First-principles data

α-aluminum oxide (R-3c, no. 167), missing aluminum atom, charge -1, spin 1, about C1 symmetry, nucleus: Al with 6 O at 1.83 to 1.99 Å, 1.93 Å from the atom with the most spin by hybrid DFT (HSE06) => quadrupole coupling eQVzz/h of ²⁷Al 3.06 MHz, field-gradient asymmetry η 0.58, net spin on the atom (in its Voronoi cell) -0.006 electrons, net s spin on the atom (in its PAW sphere) -0.003 electrons, net p spin on the atom (in its PAW sphere) -0.004 electrons, net d spin on the atom (in its PAW sphere) -0.001 electrons
w-aluminum nitride, pair made of a missing nitrogen atom and an oxygen atom occupying a nitrogen lattice site, charge +1, spin 1/2, about Cs symmetry, nucleus: Al with 3 N at 1.87 to 1.90 Å, 3.1 Å from the atom with the most spin, mean of 2 alike by hybrid DFT (HSE06) => quadrupole coupling eQVzz/h of ²⁷Al 9.47 MHz, field-gradient asymmetry η 0.25, net spin on the atom (in its Voronoi cell) 0.143 electrons, net s spin on the atom (in its PAW sphere) 0.016 electrons, net p spin on the atom (in its PAW sphere) 0.028 electrons, net d spin on the atom (in its PAW sphere) 0.006 electrons